Compound	Space group	Functional	Result
Cu2Al2Te3Se	C2	r2SCAN + spin-orbit coupling	S_undoped(900 K) with DOS scattering -716 uV/K
BaAu2O4	I41/a	r2SCAN	per cent change in a-axis length for a unit-cell volume change of 1 per cent 0.47; linear strain along c (%) per 1% increase in volume 0.07
SrIrTeO₆	P312, #149	r2SCAN	specific heat cv at 298 K 0.335 J g⁻¹ K⁻¹
BaMgCoF₆	C2/c, #15	r2SCAN+U and HSE06	low-frequency dielectric constant 7